Crystal, Space group, Theory, Remark, Result, experiment
RbBaCO3F, P-6m2, vdW-DF3-opt2, without LO-TO splitting, maximum zone-center phonon frequency (no LO-TO splitting) 1362 cm-1, -
C2 Si1 Ti3, P63/mmc, DFT-PBEsol, -, bulk resistivity at room temperature 15.5 micro-ohm cm, "resistivity 22 μΩ cm (312 MAX phase, 300 K)"